Calculated properties

| Compound | Method | Remark | Result |
|---|---|---|---|
| R-3m KPrO2(10-14) contacted by Pm-3m HoTl(100) | r²SCAN+rVV10 with HSE06 band edges | this method failed a lab check: a barrier's change between two metals on one substrate; 4f levels left out | electron barrier height 0.416 eV; hole barrier height 4.61 eV |
| film of Pd on Ga2AsSb(001) | r²SCAN with HSE06 band edges | this method failed a lab check: a barrier's change between two contacts on one III–V crystal; this method failed a lab check: a barrier's change between two nitrides or other such compounds on Si or Ge | electron barrier height 0.218 eV; hole barrier height 0.194 eV |
| R-3 CaSnF6(01-12) contacted by Fm-3m Cu(100), coincidence cell 3 | r²SCAN+rVV10 with HSE06 band edges | this method failed a lab check: a barrier's change between two metals on one substrate | electron barrier height 1.07 eV; hole barrier height 6.90 eV |
| GaN with an a-Ge2Ta2O9 overlayer | r²SCAN with hybrid band edges | a learned potential made the glass; this method failed a lab check: barrier for electrons | CBO (Ge2Ta2O9 relative to GaN) 1.67 eV |
| Pm-3m SrTiO3(110) contacted by Fd-3m YNi2(110) | r²SCAN+rVV10 with HSE06 band edges | this method failed a lab check: a barrier's change between two metals on one substrate | electron barrier height 0.0975 eV; hole barrier height 3.24 eV |
| Pbam Y4C5(010) on P63/mmc BN(0001), fit 2 | r²SCAN+rVV10 with HSE06 band edges | this method failed a lab check: a barrier's change between two metals on one substrate | electron barrier height 1.75 eV; hole barrier height 3.77 eV |
| Fm-3m SrS(100) contacted by Fm-3m HoTe(100) | r²SCAN+rVV10 with HSE06 band edges | this method failed a lab check: a barrier's change between two metals on one substrate; 4f levels left out | electron barrier height 0.138 eV; hole barrier height 3.28 eV |
| Fm-3m CaSe(100) contacted by P-6m2 NbN(10-12) | r²SCAN+rVV10 with HSE06 band edges | this method failed a lab check: a barrier's change between two metals on one substrate | electron barrier height 0.945 eV; hole barrier height 1.90 eV |